Computed values

* amorphous Ga-Zn oxide (Ga:Zn = 1:1), Ga atom (bonded to 5 O at 1.81 to 2.02 Å), defect-free, quenched sample 3: LAK on r²SCAN geometries (remark: such values missed their lab check; a learned potential made the glass) ⁷¹Ga NMR quadrupolar coupling parameter C_Q -16.1 MHz
* non-crystalline Ga-Zn oxide of metal composition Ga:Zn = 2:1, Ga atom (bonded to 4 O; to 5 O without the defect; 2.44 Å from the defect) at interstitial H (charge +1; as a hydroxyl; nearest metals Ga at 2.4 Å, Ga at 2.6 Å, Zn at 2.6 Å, Ga at 2.6 Å and Zn at 3.2 Å): r2SCAN (remark: such values missed their lab check; a learned potential made the glass) ⁷¹Ga NMR quadrupolar coupling parameter C_Q -8.5 MHz, EFG asymmetry parameter η 0.88
* non-crystalline In-Ga oxide of metal composition In:Ga = 1:5, Ga atom (bonded to 4 O; to 5 O without the defect; 1.87 Å from the defect) at an O vacancy (charge +2; the missing O was bonded to 3 Ga; nearest metals Ga at 1.9 Å, Ga at 2.2 Å, Ga at 2.8 Å, Ga at 3.0 Å and Ga at 3.3 Å): LAK on r²SCAN geometries (remark: such values missed their lab check; a learned potential made the glass; includes a lasting rearrangement of the glass) ⁷¹Ga NMR quadrupolar coupling parameter C_Q -26.6 MHz
* amorphous Ga-Zn oxide (Ga:Zn = 5:1), Ga atom (bonded to 4 O; 3.67 Å from the defect) at an O vacancy (charge 0; the missing O was bonded to 3 Ga; nearest metals Ga at 1.5 Å, Ga at 1.6 Å, Ga at 2.1 Å, Ga at 3.6 Å and Ga at 3.7 Å): LAK on r²SCAN geometries (remark: such values missed their lab check; a learned potential made the glass) ⁷¹Ga NMR quadrupolar coupling parameter C_Q 24.9 MHz
* amorphous mixed oxide of indium, gallium and zinc in the atomic proportions 1:4:1, Ga atom (bonded to 4 O; 3.52 Å from the defect) at an O vacancy (charge +2; the missing O was bonded to 1 Ga and 2 Zn; nearest metals Ga at 2.2 Å, Zn at 2.4 Å, Zn at 2.6 Å, Ga at 3.2 Å and Ga at 3.5 Å): HSE06 on r²SCAN geometries (remark: such values missed their lab check; a learned potential made the glass; includes a lasting rearrangement of the glass) ⁷¹Ga NMR quadrupolar coupling parameter C_Q -19.6 MHz
* amorphous mixed oxide of indium, gallium and zinc in the atomic proportions 3:2:1, Ga atom (bonded to 4 O and 1 H; to 5 O without the defect; 1.74 Å from the defect) at an O vacancy holding one H (charge -1; as H on metal; the missing O was bonded to 1 In, 1 Ga and 1 Zn; nearest metals In at 1.9 Å, Ga at 2.0 Å, Zn at 2.4 Å, In at 2.5 Å and Ga at 3.0 Å): HSE06 on r²SCAN geometries (remark: such values missed their lab check; a learned potential made the glass; it may ionize in a larger cell; metals trap two of the electrons, and in HSE06 such forms are almost never as stable as charge +1; includes a lasting rearrangement of the glass) ⁷¹Ga NMR quadrupolar coupling parameter C_Q -13.7 MHz
* amorphous Ga2O3, Ga atom (bonded to 4 O; 2.66 Å from the defect) at interstitial H (charge -1; as H on metal; nearest metals Ga at 1.6 Å, Ga at 2.0 Å, Ga at 2.7 Å, Ga at 2.9 Å and Ga at 2.9 Å): r2SCAN (remark: such values missed their lab check; a learned potential made the glass; usually not the lowest form at this charge) ⁷¹Ga NMR quadrupolar coupling parameter C_Q 20.9 MHz, EFG asymmetry parameter η 0.49
* non-crystalline In-Ga oxide of metal composition In:Ga = 1:2, Ga atom (bonded to 5 O at 1.87 to 2.12 Å) (the higher in coupling of 2 such), quenched sample no. 3, free of defects: LAK on r²SCAN geometries (remark: such values missed their lab check; a learned potential made the glass) ⁷¹Ga NMR quadrupolar coupling parameter C_Q -12.6 MHz
* non-crystalline In-Ga oxide of metal composition In:Ga = 2:1, Ga atom (bonded to 5 O; 3.52 Å from the defect) at an O vacancy (charge 0; the missing O was bonded to 2 In and 2 Ga; nearest metals Ga at 1.6 Å, In at 2.1 Å, Ga at 2.2 Å, In at 2.4 Å and Ga at 3.4 Å): HSE06 on r²SCAN geometries (remark: such values missed their lab check; a learned potential made the glass; the structure isn't a minimum in HSE06) ⁷¹Ga NMR quadrupolar coupling parameter C_Q -15.8 MHz
* amorphous mixed oxide of indium, gallium and zinc in the atomic proportions 2:3:1, Ga atom (bonded to 4 O; 2.77 Å from the defect) at interstitial H (charge -1; as H on metal; nearest metals Ga at 1.7 Å, In at 1.9 Å, Ga at 2.8 Å, Ga at 3.0 Å and Ga at 3.0 Å): LAK on r²SCAN geometries (remark: such values missed their lab check; a learned potential made the glass; usually not the lowest form at this charge) ⁷¹Ga NMR quadrupolar coupling parameter C_Q -11.9 MHz